First-principles data

PBE+D3(BJ) run on In2SSe (No. 8) finished: highest Γ-point phonon frequency of the simulation cell = 282.5 1/cm
PET-MAD-S 1.6 (machine-learned potential) run on Na3LiF4 (sodium lithium fluoride) (No. 221) finished: highest Γ-point phonon frequency of the simulation cell = 354.2 1/cm
PBEsol run on C3Si (No. 115) finished: highest Γ-point phonon frequency of the simulation cell = 1051 1/cm
r2SCAN run on BrClCs2I4Sn (No. 107) finished: highest Γ-point phonon frequency of the simulation cell = 259.6 1/cm, energy of mixing ΔE_mix (reference states: Cs2SnBr2I4 and Cs2SnCl2I4, both in space group I4/mmm) = 0.064 meV per atom
SevenNet-l3i5 (machine-learned potential) run on Ir-Ru-Fe-Ni compound IrRu2Fe6Ni3 (No. 65) finished: highest Γ-point phonon frequency of the simulation cell = 295.6 1/cm
r²SCAN+D3(BJ) run on rock-salt SrTe (Fm-3m) finished: highest Γ-point phonon frequency of the simulation cell = 131.2 1/cm
MACE-MPA-0 (machine-learned potential) run on Al3GaIn2N12Sc4Y2 (No. 5) finished: highest Γ-point phonon frequency of the simulation cell = 613.6 1/cm, energy of mixing ΔE_mix (reference states: YInSc2Al2N6 and YInSc2Ga2N6, both in space group C2) = -3.219 meV per atom
r²SCAN+rVV10 run on Bi2InS2SbTe4 (No. 6) finished: highest Γ-point phonon frequency of the simulation cell = 219.6 1/cm
PBE run on PbTiO3 (R3m) finished: highest Γ-point phonon frequency of the simulation cell = 770.6 1/cm
PBE run on Se2Te (No. 5) finished: highest Γ-point phonon frequency of the simulation cell = 196.0 1/cm
MACE-MPA-0 (machine-learned potential) run on GeHf2O6 (No. 21) finished: highest Γ-point phonon frequency of the simulation cell = 893.9 1/cm
SevenNet-0 (machine-learned potential) run on Li3AgF4 (lithium silver fluoride) (No. 229) finished: highest Γ-point phonon frequency of the simulation cell = 381.1 1/cm
PET-OMat-S (machine-learned potential) run on Cs2I6LiSb (No. 38) finished: highest Γ-point phonon frequency of the simulation cell = 159.7 1/cm
PBE run on BaSr2HfTi2O9 (P-3m1) finished: highest Γ-point phonon frequency of the simulation cell = 804.6 1/cm
MACE-MPA-0+D3(BJ) (machine-learned potential) run on rhombohedral K2Sn2O3 (R-3m) finished: highest Γ-point phonon frequency of the simulation cell = 631.5 1/cm
PBEsol run on Sn3Si (P-4m2) finished: highest Γ-point phonon frequency of the simulation cell = 313.2 1/cm, mixing enthalpy (reference states: Si and Sn, both in space group Fd-3m) = 102.2 meV per atom
PBEsol run on Al2InGa3As6 (aluminum indium gallium arsenide) (No. 157) finished: highest Γ-point phonon frequency of the simulation cell = 360.5 1/cm, energy of mixing ΔE_mix (reference states: InGaAs2 and AlGaAs2, both in space group P3m1) = -4.734 meV per atom
MACE-MPA-0 (machine-learned potential) run on Zr5TiO6 (P-6) finished: highest Γ-point phonon frequency of the simulation cell = 535.8 1/cm, energy of mixing ΔE_mix (reference states: TiO and ZrO, both in space group P-62m) = -8.000 meV per atom
PBEsol run on LiAg3Cl4 (lithium silver chloride) (No. 221) finished: highest Γ-point phonon frequency of the simulation cell = 198.5 1/cm, energy of mixing ΔE_mix (reference states: LiCl and AgCl, both in space group Fm-3m) = 16.02 meV per atom
MACE-MPA-0 (machine-learned potential) run on CSi7 (No. 215) finished: highest Γ-point phonon frequency of the simulation cell = 463.5 1/cm, mixing enthalpy (reference states: C and Si, both in space group Fd-3m) = 169.5 meV per atom
PBEsol run on InGa3O6 (indium gallium oxide) (No. 146) finished: highest Γ-point phonon frequency of the simulation cell = 650.1 1/cm
LDA run on ScAlN2 (P4/mmm) finished: highest Γ-point phonon frequency of the simulation cell = 647.0 1/cm
MACE-MPA-0 (machine-learned potential) run on BiClO4PSb3 (No. 8) finished: highest Γ-point phonon frequency of the simulation cell = 527.1 1/cm
PBE run on K2AgSb (potassium silver antimonide) (No. 63) finished: highest Γ-point phonon frequency of the simulation cell = 182.0 1/cm